First-principles data

Formula, Space group, Theory, net magnetization [μ_B/atom]
Na4In3GaGe4Se16, No. 81, r²SCAN+rVV10, 0.00
CoRh2, No. 189, DFT-r2SCAN, 1.23
Sc5SeS4, No. 166, DFT-r2SCAN, 0.00
ZnSc4N3, P63/mmc, DFT-r2SCAN, 0.04
Al2HfO5, No. 63, r²SCAN0, 0.00
Ba4InAs3Te, Pbam, r²SCAN+rVV10, 0.00
K2Zn2GaBi3, No. 63, r²SCAN+rVV10, 0.00
Ni3Pt5, No. 229, DFT-r2SCAN, 0.58